[r2SCAN] AuInLu in P6̄2m: ε″ (interband, 0.5 eV) = 13, ε″ (interband, 0.75 eV) = 9.5, ε″ (interband, 1 eV) = 28, ε″ (interband, 1.25 eV) = 37, ε″ (interband, 1.5 eV) = 43, ε″ (interband, 2 eV) = 19
[r2SCAN] BaCu₃Ga in Imma: ε″ (interband, 0.5 eV) = 82, ε″ (interband, 0.75 eV) = 52, ε″ (interband, 1 eV) = 38, ε″ (interband, 1.25 eV) = 29, ε″ (interband, 1.5 eV) = 22, ε″ (interband, 2 eV) = 13